Formula & Case & Method & Remark & Result \\
\hline
m-hafnium dioxide & Si–Sr complex ($\mathrm{Si_{Hf}}$–$\mathrm{Sr_{Hf}}$), charge state -2, C1 symmetry & PBEsol at r2SCAN's lattice & - & average distance between the defect Si atom and 3 neighboring O atoms 1.659 Å \\
the Σ3 (112)[1-10] symmetric tilt grain boundary (coherent twin) in bcc Ta & - & r2SCAN meta-GGA & this method missed its lab check & grain boundary energy 0.256 J/m^2; interfacial excess volume per unit area 0.04 Å \\